{"formula": "O vacancy near the interface of amorphous HfO2 on monolayer WS2", "case": "distance to interface 2 = 6.1 Å, in a-HfO2, Hf coordination number 3", "xc": "r2SCAN+rVV10", "remark": "one site in one model; one charge is only metastable; a nearby site is lower; a lower state of another sort isn't counted; not converged with the cell's size; a lower structure may be missing; the same calculation in HSE06 missed its lab check", "transition level above valence band of monolayer WS2 (+2/+1) [eV]": 2.92, "transition level above valence band of monolayer WS2 (+2/0) [eV]": 2.65}